First-principles data

| Crystal | Space group | Case | Theory | Result |
|---|---|---|---|---|
| CN | Pnnm | Be substituting for N, 1 in 16 | PET-OMat-S+D3(BJ) (machine-learned potential) | substitution energy 2.39 eV |
| LaCsS2 | #166 | P-on-S substitution (P_S), substitution level 1/14 | PBEsol | calculated maximum gap around the Fermi energy 1.477 eV; calculated ε(lowest unoccupied) − ε(highest occupied) 0.020 eV |